Simulation summary

bare Cu(100) substrate, ordered monolayer of the amine C6H7N (R-NH2 → RNH2*, R = phenyl), molecules packed at 3.94 per nm², 2 to a cell by rev-vdW-DF2 (remark: not every molecule is bonded to the surface) -> average number of bonds formed with the substrate 0.5 per molecule, distance from the adsorbed molecule's N to the surface Cu it is bonded to 2.17 Å
adsorbate-free monoclinic HfO$_{2}$(-111) surface, ordered monolayer of the phosphonic acid C7H9O3P (R-PO(OH)2 → RPO3H* + H*, R = benzyl, H* on a surface anion), molecules packed at 4.58 per nm², 2 to a cell by rev-vdW-DF2 (remark: a proton has passed between the heads, so the equation gives their average form) -> average number of bonds formed with the substrate 1.5 per molecule, average O–Hf bond length (molecule–surface) 2.14 Å
bare Au(111), ordered monolayer of the carboxylic acid C3H6O2 (R-COOH → RCOO* + ½ H2, R = ethyl), 3.92 molecules per nm², 2 per cell by rev-vdW-DF2 (remark: without the herringbone reconstruction) -> average number of bonds formed with the substrate 2 per molecule, average O–Au bond length (molecule–surface) 2.23 Å
bare AlN(10-10) surface, ordered monolayer of C6H6O (R-OH → RO* + H*, R = phenyl, H* on a surface anion), molecules packed at 4.32 per nm², 2 to a cell by rev-vdW-DF2 -> average number of bonds formed with the substrate 1.5 per molecule, average O–Al bond length (molecule–surface) 1.79 Å, distance from the adsorbed molecule's C to the surface Al it is bonded to 2.21 Å
bare ZrN(100) surface, ordered monolayer of the thiol C6H6S (R-SH → RS* + ½ H2, R = phenyl), molecules packed at 4.77 per nm², 2 to a cell by rev-vdW-DF2 -> average number of bonds formed with the substrate 2 per molecule, average S–Zr bond length (molecule–surface) 2.76 Å
uncovered (110) surface of SnO$_{2}$ with the rutile structure, ordered monolayer of the phosphonic acid C6H2F5O3P (R-PO(OH)2 → RPO3H* + H*, R = pentafluorophenyl, H* on a surface anion), molecules packed at 3.11 per nm², 2 to a cell by rev-vdW-DF2 (remark: sensitive to the slab's thickness; protons moved, so the layer isn't quite the equation's product) -> average number of bonds formed with the substrate 1.5 per molecule, average O–Sn bond length (molecule–surface) 2.09 Å
bare Co(0001) substrate, ordered monolayer of the alkyne C8H6 (R-C≡CH → RCC* + ½ H2, R = phenyl), molecules packed at 3.17 per nm², 1 to a cell by rev-vdW-DF2 -> average number of bonds formed with the substrate 6 per molecule, average C–Co bond length (molecule–surface) 2.01 Å
bare tetragonal SrTiO3(001), TiO2-ended, ordered monolayer of the phosphonic acid C6H7O3P (R-PO(OH)2 → RPO3H* + H*, R = phenyl, H* on a surface anion), molecules packed at 3.3 per nm², 1 to a cell by rev-vdW-DF2 -> average number of bonds formed with the substrate 2 per molecule, average O–Ti bond length (molecule–surface) 2.00 Å
bare TiN(100) surface, ordered monolayer of the alkyne C8H6 (R-C≡CH → RCC* + ½ H2, R = phenyl), molecules packed at 4.48 per nm², 2 to a cell by rev-vdW-DF2 -> average number of bonds formed with the substrate 1 per molecule, average C–Ti bond length (molecule–surface) 2.07 Å